{"formula": "LaSb2", "sg": "Cmce, orthorhombic", "case": "+1.2% isotropic strain within the (001) plane", "xc": "PBEsol", "remark": "doubtful", "N(E) within ~0.4 eV of E_F [states/eV per atom]": 0.422, "energy relative to the unstrained structure [meV/atom]": 2.465}
{"formula": "TiTaNbSi6", "sg": "P2, monoclinic", "xc": "r²SCAN", "theoretical bandgap [eV]": 0.00}
{"formula": "Cu2CoSnS4", "sg": "Fmm2, orthorhombic", "case": "uniaxial strain ε = +2% along [001]", "xc": "PBE", "highest spin moment of any atom [μB]": 2.084, "energy relative to the unstrained structure [meV/atom]": 1.249, "uniaxial stress σ (positive in tension) [GPa]": 0.996}
{"formula": "CdZnSe2", "sg": "P3m1", "xc": "vdW-DF-cx", "atomic volume [Å³/atom]": 26.0}
{"formula": "ordered SnSiTe2.25S0.75", "sg": "P1, triclinic", "case": "lattice parameters set to Sn4Ge4Te9S3 values", "xc": "rVV10", "remark": "doubtful: the result may have an error that comes from the set-up or the analysis", "mean radius of the first coordination shell around the silicon site [Å]": 2.394}
{"formula": "NiGa2Se4", "sg": "I-42m, tetragonal", "xc": "PBE", "atomic volume [Å³/atom]": 24.3}
{"formula": "Tl", "sg": "P63/mmc", "case": "-1% biaxial strain in the (0001) plane", "xc": "r²SCAN", "remark": "doubtful", "energy relative to the unstrained structure [meV/atom]": 1.045}
{"formula": "Sr3PbF8", "sg": "Pm-3m", "xc": "PBEsol+D3", "electron band mass [m_0]": 1.09}